According to BEEF-vdW on rev-vdW-DF2 geometries, an ordered monolayer of the alkyne C20H38 (R-C≡CH → RCC* + ½ H2, R = octadecyl) on bare Cu(111) (3.64 molecules per nm², 1 per cell) (remark: this kind of calculation missed its lab check; such changes were mostly too negative) has a ΔΦ of -1.65 eV.